DFT results

Formula, Symmetry, System, Method, Remark, Result
CoFe5, No. 164, "(11-20) facet, 5.9 Å thick", HSE12s, -, theoretical band gap 0.00 eV
WTi2Si2C5, R3m, "B substituting for C (site 3 of 5), 1 in 20", PBEsol, -, density of states within about 0.4 eV of the Fermi level 0.261 states/eV per atom
MnTa2, No. 139, "(001) facet, 4.8 Å thick", HSE03, -, net magnetic moment 0.24 μB/atom
GaAuCa2, No. 225, "(110) facet, 10.2 Å thick", HSE06, -, work function 3.17 eV
Co2Cu5, C2/m, "(100) surface, 8.2 Å film", PBEsol, -, density of states within about 0.2 eV of the Fermi level 0.773 states/eV per atom; spin polarisation near the Fermi level -56.08 %; largest spin moment on one atom 1.673 μB
Cd2ZnBe2SSe4, No. 8, -, mBEEF, doubtful: it includes the strain energy of another functional's geometry, energy of mixing from Be2Cd3SSe4 and Be2Zn3SSe4 in the Imm2 structure 6.744 meV/atom
Ag5AuTe8, No. 82, "point defect Va_Ag× (next to 4 Te), vs. pure elements, 28 atoms/cell", HSE06, doubtful: it includes the strain energy of another functional's geometry, formation energy 0.88 eV
TiKS2, No. 160, "point defect Va_Ti×, 28 atoms/cell", vdW-DF3-opt1, -, density of states within about 0.4 eV of the Fermi level 0.421 states/eV per atom
ordered BiSbS1.5Te1.5, No. 6, -, rVV10, -, lowest optical phonon at the zone centre (negative if imaginary) 26.25 cm⁻¹
AlPt2CaSi, No. 129, "(100) facet, 4.1 Å thick", r2SCAN+SOC, doubtful: it includes the strain energy of another functional's geometry, surface energy 1.21 J/m2
potassium tribromide (KBr3), No. 166, "point defect Va_Br× (2-fold site), 32 atoms/cell", PBEsol, -, net spin moment of the cell 0.925 μB; largest spin moment on one atom 0.242 μB
Pd6Sn2Te, P-62m, "Pb substituting for Pd (13-fold site), 1 in 18", r2SCAN+rVV10, doubtful: it includes the strain energy of another functional's geometry, substitution energy 1.81 eV